Simulation summary

Compound, Space group, Case, Theory, Electron affinity [eV]
monoclinic Sr₂Bi₂O₂S₃(010) surface, No. 12, 7.9 Å slab, HISS, 2.26